Simulation summary

gas-phase dissociative ionization e⁻ + HfCpCl2 → HfCl2⁺ + Cp + 2 e⁻ / PBE0-D3(BJ)//ωB97X-D3(BJ) (remark: not checked against measurements) / thermochemical threshold at 0 K 12.09 eV
C dopant on the N sublattice at the (10-10)-plane 180° domain wall in wurtzite AlN, the zigzag inversion boundary IDB*, at +4% biaxial strain across the polar axis, charge -1, one defect per 94 Å² of wall, wall moving held flat / LDA on r²SCAN+rVV10 geometries (remark: not checked against measurements; uncorrected for its images' field, which can attract the wall) / activation energy for the domain wall to step through the defect (easier direction) 1.699 eV / barrier to the wall stepping through the defect in the less favorable direction 1.729 eV / overall energy barrier for the domain wall to pass the defect, easier direction 1.879 eV / overall energy barrier for the domain wall to pass the defect, harder direction 1.908 eV
otherwise clean GaAs(110) surface, reaction PH3(g) + CH3* → PH2* + CH4(g) (exchange with a surface group; the molecule's H atom bonds to the surface group's C atom, and the rest of the molecule stays on the surface) at a surface Ga atom, a neighbouring As bears H, 1.35 nm² cell / r²SCAN+rVV10 / transition-state interatomic distance of the H–C bond made in the reaction 1.41 angstrom / d(P–H) at the TS (bond cleaved) 1.78 angstrom / d(Ga–C) at the TS (bond cleaved) 2.18 angstrom / lower bound on the size of the imaginary frequency along the reaction coordinate at the TS 1209 1/cm
elementary step Al(N(CH3)2)3Cl* → Al(N(CH3)2)2Cl* + N(CH3)2* over the Al–Rh-terminated (110) surface of RhAl / optB88-vdW//rev-vdW-DF2 (remark: this method puts whole depositions too far uphill) / reaction energy with each species adsorbed separately -0.44 eV
Bi_4 cluster on an h-BN monolayer, lowest heaped or upright form / r²SCAN+rVV10 / shortest intracluster Bi–Bi distance 2.98 angstrom / minimum distance to surface N atoms 3.69 angstrom / net Bader charge of the cluster 0.06 e / Σm_Hirshfeld over the cluster atoms (spin only) 0.0 μB / E_adh, frozen free-cluster reference (positive = bound) 0.53 eV
dissociative electron capture by gaseous BFI to give BI + F⁻ / ωB97M-V//ωB97X-D3(BJ) (remark: not checked against measurements) / thermochemical threshold at 0 K 2.28 eV
rock salt magnesium oxide, chromium in an interstitial position / HSE06 / distance between Cr and its nearest neighbor O in the +2 charge state 1.91 angstrom / distance between Cr and its nearest neighbor O in the +1 charge state 1.90 angstrom / distance between Cr and its nearest neighbor O in the 0 charge state 1.87 angstrom
bare, unpassivated (110) RuAl, surface Ru atom (bonded to H, 6 Al and 4 Ru; level with the adsorbate-free surface's top heavy atom; one of 4 alike) beside reacted Si2H6 (split into 2 × SiH (on Ru) and 4 × H (on Ru)), coverage 1.00 per nm² / PBEsol ΔSCF on r²SCAN+rVV10 geometries (remark: its lab check passed, but had no case like this; other products may be lower) / EB(Ru 3d5/2) − EB(substrate Ru 3d5/2) -0.04 eV
In-Ga-Zn oxide (amorphous, 4:1:1 metal atomic ratio), O atom (neighbours Zn at 2.04 Å (which has 4 O), In at 2.09 Å (5 O), Ga at 2.11 Å (5 O), In at 2.16 Å (6 O); 2.79 Å from the defect) at interstitial H (charge -1; as H on metal; nearest metals In at 1.9 Å, In at 2.1 Å, In at 2.9 Å, In at 3.0 Å and Zn at 3.4 Å) / LAK ΔSCF on r²SCAN geometries (remark: not checked against measurements; a learned potential made the glass; usually not the lowest form at this charge; without the cell's charged background, about 0.2 eV higher per unit of positive charge) / XPS chemical shift ΔEb of the O 1s level relative to its mean in the defect-free film -0.25 eV
MFM capacitor at V = 0 (film: Pca21 Hf0.5Zr0.5O2 (001), both electrodes: TiC (111) with Ti termination), 8 cation planes thick, ordered alloy, rock-salt TiC strained to fit the film, abrupt single-domain model, polarization counted from cubic fluorite, at the interface that the polarization points toward / r²SCAN+rVV10 (remark: not checked against measurements; the film became distorted at an interface; the film reconstructed here) / distance along the interface normal from the film's last cations to the 1st electrode layer 2.70 angstrom / buckling of the interfacial electrode plane 0.13 angstrom / Bader charge summed over the near half of the electrode, per interface area 5.89 e/nm² / mean O Bader charge (outermost O sites of the film) -1.39 e / height of the film's outermost O atom relative to its last cation plane 1.56 angstrom
electron-impact cracking of HfCl(OH) gas to HfCl⁺ + OH + 2e⁻ / CCSD(T)//ωB97X-D3(BJ) (remark: not checked against measurements; the spin-orbit correction may lower a closed shell slightly too much) / thermochemical threshold at 0 K 12.89 eV
surface reaction HCl(ads) → Cl(ads) + H(ads) on Al-terminated Al3Ta(110) / harmonic transition-state theory on rev-vdW-DF2 (remark: this method missed its lab check on barriers; a lower minimum than the products' lies just after the saddle) / log10 of the reverse rate constant in s⁻¹ at 300 °C, per site at unit coverages 1.6